- CNH2(a) → CNH(a) + H(a) on the Al-terminated (10-11) face of Ni2Al3: r2SCAN+rVV10//rev-vdW-DF2 (remark: not checked against measurements) reaction energy (each species adsorbed separately) 0.00 eV
- CH3CHCH(ads) → CH2CHCH(ads) + H(ads) on the Rh(100) surface: optB88-vdW//rev-vdW-DF2 (remark: not checked against measurements) reaction energy (each species adsorbed separately) -0.33 eV